{"formula": "NiAg2CuO4", "sg": "P2/m", "case": "neutral interstitial Cu, supercell size: 32 atoms", "xc": "hybrid DFT (HSE06)", "near-Fermi-level density of states (DOS, window half-width ≈ 0.4 eV) [states/eV per atom]": 0.080, "spin polarisation in the vicinity of the Fermi level [%]": 87.22, "total magnetization of the cell [Bohr magnetons]": 9, "largest atomic spin magnetic moment [Bohr magnetons]": 1.067}
{"formula": "Ca6Cu6As3PSb2", "sg": "P-6", "xc": "DFT (r2SCAN)", "computed energy gap [eV]": 0.00}
{"formula": "ordered Sb2Se0.5Te2.5", "sg": "Cm", "case": "neutral Te-site vacancy (site 1 of 5), vs. pure elements, 30 atoms/cell", "xc": "r²SCAN+D3(BJ)", "defect formation energy [eV]": 1.58}
{"formula": "In2Ga3Al2Sb7", "sg": "Imm2", "case": "neutral Al-on-Sb antisite (site 5 of 7), 28-atom cell", "xc": "HSE12", "remark": "doubtful: the moment doesn't fit the electron count, so bands are partly filled on this k-mesh", "computed maximum gap around the Fermi energy [eV]": 0.470, "computed energy gap between occupied and unoccupied states [eV]": 0.000, "total magnetization of the cell [Bohr magnetons]": 0.750, "largest atomic spin magnetic moment [Bohr magnetons]": 0.142}
{"formula": "KNaPH", "sg": "P3m1", "xc": "r²SCAN+D3(BJ)-ATM", "hole effective mass (harmonic mean over directions) [mₑ]": 1.073}
{"formula": "ordered Hf0.5Ti0.5B2", "sg": "I-4m2", "xc": "SevenNet-0+D3(BJ) (machine-learned potential)", "elastic constant C44 [GPa]": 127.4, "Poisson's ratio (Voigt–Reuss–Hill average)": 0.282, "longitudinal wave velocity of the polycrystalline aggregate [km/s]": 7.383, "shear sound speed (polycrystalline) [km/s]": 4.068, "Debye temperature from elastic wave velocities [K]": 650.1}
{"formula": "ScZr4N5", "sg": "I4/m", "case": "(110) surface, 15.2 Å film", "xc": "r²SCAN+SOC", "work function [eV]": 2.18}
{"formula": "NbRuP", "sg": "Pnma", "xc": "DFT-LDA", "remark": "doubtful: it includes the strain energy of another functional's geometry", "formation energy from the elements [eV per atom]": -0.92}
{"formula": "hexagonal zinc telluride", "sg": "P63mc", "case": "P substitutional on Te, 1-in-18 replacement", "xc": "DFT (r2SCAN)", "unit-cell parameter a [Å]": 4.280, "lattice constant c [Å]": 7.055, "⟨d⟩ from the doped site to its 4 NNs [Å]": 2.326, "change in average atomic volume [%]": -2.152}
{"formula": "Ta4Nb2C3", "sg": "P31m", "case": "neutral Nb vacancy, 27-atom cell, from the pure elements", "xc": "PET-OMAD-S (machine-learned potential)", "defect formation energy [eV]": 4.48}
{"formula": "TiPd5Cu2(100) surface", "sg": "I4/mmm", "case": "3.9 Å thin film", "xc": "PET-MAD-S 1.6 (machine-learned potential)", "surface energy σ [J/m^2]": 1.82}
{"formula": "SnSSe", "sg": "P63mc", "case": "neutral Se-site vacancy, vs. pure elements, 24 atoms/cell", "xc": "HSE06+D3(BJ)", "remark": "doubtful: it includes the strain energy of another functional's geometry", "defect formation energy [eV]": 1.87}
{"formula": "Mg2CdHgSe4(11-20) surface", "sg": "P3m1", "case": "8.6 Å thin film", "xc": "DFT-LDA", "remark": "doubtful: it includes the strain energy of another functional's geometry", "surface energy σ [J/m^2]": 0.46}
{"formula": "FeBi2SnO6", "sg": "P21/c", "xc": "DFT (PBEsol)", "volume per atom [Å³/atom]": 12.8}
{"formula": "rock-salt tin monotelluride", "xc": "DFT (PBEsol)", "longitudinal wave velocity of the polycrystalline aggregate [km/s]": 3.641, "shear sound speed (polycrystalline) [km/s]": 2.144, "Debye temperature from elastic wave velocities [K]": 224.9, "experiment": "longitudinal speed of sound 3250 m/s (ultrasonic pulse echo), transverse speed of sound 1838 m/s, or 1.838 km/s, Debye temperature 130 K (calorimetric, specific heat)"}
{"formula": "rock-salt niobium(IV) carbide", "sg": "Fm-3m", "case": "Ru substitutional on Nb, 1-in-16 replacement", "xc": "DFT (PBEsol)", "substitution energy [eV]": 3.45}